A (11-20) slab of YCu3P2 (P-3m1, #164) (d_slab = 3.9 Å) was studied in PET-OMat-S (machine-learned potential), where its E_surf equals 0.89 J/m2. Within hybrid DFT (HSE06), neutral Ca on the In site in CaNi2In2 (I4/mmm, #139) (25 atoms/cell) is found to have a density of states N(E) averaged over approximately E_F ± 0.4 eV of 0.430 states/eV per atom. Within DFT (r2SCAN), a substitutional Ge impurity at the C site (site 2 of 8) in WSi7C8 (Pm, #6) (1-in-16 replacement) is found to have a substitution energy E_sub of 4.32 eV. Within DFT (r2SCAN), an atomically thin sheet of Hf2SiAsTe2 (remark: doubtful) is found to have a work function of 4.33 eV. Si substituting for Ge (next to 4 Ni, 1 Pd and 4 Pt) in PdPtNi2Ge2 (P4mm) (1 in 8) was studied in DFT (r2SCAN), where its unit-cell parameter a equals 3.614 Å, its cell parameter along the c axis equals 6.162 Å, its average distance from the dopant site to its 9 nearest neighbors equals 2.443 Å and its ΔV/V (per-atom volumes) equals -0.864 %. Within AM05, a neutral missing Np atom in NpAs2 (P4/nmm, #129) (24-site supercell, μ_As at the As-rich limit) (remark: doubtful: it includes the strain energy of another functional's geometry) is found to have an E_f of 2.13 eV. Within DFT (PBEsol), MgCd3SeTe3 (Pm, #6) is found to have a V/N of 32.3 Å³/atom. A (11-20) film of IrRhZn4Si2 (about 8 Å thick, with Ru for the outermost Ir) was studied in hybrid DFT (HSE06), where its computed E_gap equals 0.00 eV. Within DFT (PBEsol), a substitutional Bi impurity at the Ge site in Ag2In2GeSe6 (Cc, #9) (1-in-4 replacement) is found to have a computed ε(lowest unoccupied) − ε(highest occupied) of 0.000 eV. Within HISS, a (110) slab of K3NbO2S2 (Fmm2, #42) (d_slab = 6.9 Å) is found to have an E_vac − E_CBM of 1.86 eV. A (100) slab of La3Co (Pnma, #62) (d_slab = 3.5 Å) was studied in DFT (r2SCAN), where its average nearest-neighbor distance equals 2.544 Å, its distance between the top and bottom atomic planes of the slab equals 3.626 Å and its shortest interatomic contact equals 2.131 Å. A substitutional Nb impurity at the W site in hexagonal W2N3 (1-in-16 replacement) was studied in optB88-vdW, where its density of states N(E) averaged over approximately E_F ± 0.4 eV equals 0.395 states/eV per atom. A (111)-oriented slab of Y2Ni6B (thickness ≈ 9 Å, indices referred to the ordered cell, Dy substituted for the outermost Y) was studied in DFT (PBEsol), where its net magnetization equals 0.52 Bohr magnetons per atom. WMoS2Te2 (Pm, #6) was studied in TM, where its hole effective mass (harmonic mean over directions) equals 1.177 m_e. Ba10Sr5O13Br2 (P1, #1) (dopants on mutually distant sites) was studied in r2SCAN+SOC (remark: doubtful: it includes the strain energy of another functional's geometry), where its E_int of the pair (< 0 for attraction) equals 0.166 eV. Within DFT-LDA, Zn substituting for Al (site 3 of 3) in InAl3PAs3 (Pmm2) (1 in 12) is found to have a substitution energy E_sub of 1.27 eV. Within DFT (r2SCAN), Zr3Nb2TaGe4 (P2/m, #10) is found to have an avg. distance from Zr to its 4 NNs of 2.755 Å and an avg. distance from Nb to its 4 NNs of 2.708 Å. A (10-10) slab of Au7Ag2 (P-31m, #162) (d_slab = 8.6 Å) was studied in hybrid DFT (HSE06), where its work function equals 4.59 eV. A (11-20) slab of CaLaPTe (R3m, #160) (d_slab = 6.5 Å) was studied in HSE12, where its E_vac − E_CBM equals 2.71 eV. A (11-20) slab of RbScS2 (R-3m, #166) (d_slab = 5.7 Å) was studied in DFT-LDA, where its ionization potential equals 4.40 eV. The (100) surface of CsCaMnCl6 (C2) (10.4 Å film) was studied in hybrid DFT (HSE06), where its computed E_gap equals 1.98 eV. Within mBEEF, a (111) slab of L12 NbRh3 (d_slab = 6.7 Å) is found to have a work function of 5.04 eV. Within HISS, the (101) surface of Cs2TeI4 (I4/mmm) (12.9 Å film) is found to have an ionization potential of 5.87 eV. A (100) slab of BaMgSnAs2 (Cmc21, #36) (d_slab = 4.5 Å) was studied in hybrid DFT (HSE06), where its ionization potential equals 3.77 eV. Within DFT (r2SCAN), La2HfZrPt2 (Ibam, #72) is found to have a V/N of 25.7 Å³/atom. Within DFT (PBEsol), BeZn3Se4 (R3m, #160) is found to have a computed direct band gap of 1.656 eV. Within DFT (PBEsol), AuNi3Sn3 (Cm, #8) is found to have a lowest optical phonon frequency at Γ (imaginary shown as negative) of 66.49 cm⁻¹. Within hybrid DFT (HSE06), BaCoF6 (R-3m) is found to have a largest local magnetic moment (spin contribution) of 3.614 Bohr magnetons. Within PET-OMat-S (machine-learned potential), a neutral missing Al atom in Zr3IrRhNiAl3 (P3, #143) (27-atom supercell, elemental reference states) is found to have an E_f of 2.42 eV. Within hybrid DFT (HSE06), neutral vanadium on the Mo site (next to 8 Mo) in VMo8 (I4/mmm, #139) (27 atoms/cell) is found to have a density of states N(E) averaged over approximately E_F ± 0.4 eV of 0.445 states/eV per atom. Within HSEsol, a substitutional Te impurity at the I site (1-fold site) in AgTl2I3 (R-3, #148) (1-in-18 replacement) is found to have a computed width of the largest electronic gap close to E_F of 2.161 eV, a computed ε(lowest unoccupied) − ε(highest occupied) of 0.000 eV, a total spin magnetic moment of the cell of 1 Bohr magnetons and a largest local magnetic moment (spin contribution) of 0.395 Bohr magnetons. Within PET-OMAD-S (machine-learned potential), SrLa2CuAg5 (Amm2, #38) (remark: doubtful: it relaxed to a cell whose proportions differ from the given one's by over 8%) is found to have an enthalpy of formation of -0.22 eV/atom.